First-principles data

monoclinic AgCuSnTe3 (P2_1/m), uniaxially strained by -1.6% along [100]
functional: SevenNet-l3i5 (machine-learned potential)
volume: 27 Å³/atom

tetragonal CrPd5Cu2 (I4/mmm)
functional: HSE06
remark: not the ground state; doubtful: the cell isn't fully relaxed
calculated band gap: 0.0 eV

Pr2Ti2O5S2 (I4/mmm)
functional: GGA-PBEsol
density of states within about 0.4 eV of the Fermi level: 1.157 states/eV per atom
spin polarisation near the Fermi level: 90.51 %
largest spin moment on one atom: 1.810 μB

rhombohedral Al3VO7 (R3m), in the Ga3VO7 lattice
functional: HSE06
mean distance to the nearest neighbour: 1.790 Å
mean distance from the Al site to its 5 nearest neighbours: 1.920 Å

tetragonal VFeCoGe (P4mm)
functional: LDA
calculated band gap: 0.0 eV

Sc2VAsO8 (Amm2), on the lattice of Sc2NbVO8
functional: GGA-PBEsol
hole mass (harmonic mean over directions): 2.019 m_e

hexagonal AlB2 (P6/mmm), uniaxially strained by +1% along [1-100]
functional: r²SCAN
volume: 9 Å³/atom

rhombohedral CsRbSn2O3 (R-3m), [1-100], [0001] shear strain component = +1.2%
functional: MS2
hole mass (harmonic mean over directions): 0.255 m_e

orthorhombic TaW3 (Immm)
functional: PET-OMAD-S (machine-learned potential)
shear modulus (Hill average): 100.9 GPa
Young's modulus (Hill average): 268.5 GPa
Poisson's ratio (Hill average): 0.331
longitudinal speed of sound in a polycrystal: 4.596 km/s
transverse speed of sound in a polycrystal: 2.313 km/s
elastic Debye temperature: 305.7 K

HTT La2NiO4, uniaxially strained by +1.5% along [001]
functional: r²SCAN
remark: not the ground state
mean transverse strain: -0.481 %

trigonal In2Al4P5Sb (P3m1)
functional: PET-MAD-S 1.6 (machine-learned potential)
lowest optical phonon at the zone centre (negative if imaginary): 37.56 cm⁻¹

monoclinic C4H11NO2 (P2_1/c), under 1.5 GPa pressure
functional: rVV10
electron effective mass: 1.13 m_e

TaFeAs (P-62m)
functional: WC
density of states within about 0.2 eV of the Fermi level: 0.694 states/eV per atom
spin polarisation near the Fermi level: 20.09 %
largest spin moment on one atom: 0.448 μB

tetragonal Fe4IrGa5 (P4/mmm)
functional: rSCAN
magnetic moment: 0.8 μB/atom

hexagonal HfFeAs (P-62m), in the NbFeAs lattice
functional: PET-OMat-S (machine-learned potential)
shear modulus (Hill average): 88.66 GPa
Young's modulus (Hill average): 232.7 GPa
elastic constant C11: 303.6 GPa
elastic constant C12: 145.4 GPa
elastic constant C13: 162.8 GPa
elastic constant C33: 310.7 GPa

orthorhombic InSbTe2 (Imma)
functional: r²SCAN
remark: doubtful: the average over energy may be far from the value at the Fermi level itself, and can even change the other way
density of states within about 0.4 eV of the Fermi level: 0.358 states/eV per atom